Computed values

[PBEsol+SOC] HP2-silicon(IV) sulfide (P2₁/c), W dopant on a Si site (W(Si)) (site 1 of 3), 1 in 12: total magnetization of the cell = 1.937 Bohr magnetons, max. atomic spin moment ms = 1.167 Bohr magnetons, maximum absolute local orbital moment = 0.125 Bohr magnetons
[rMS-RPBEl] (112̄0)-oriented rhombohedral TiTaNb₂C₃ surface (R3m), 7.8 Å film: work function = 3.3 eV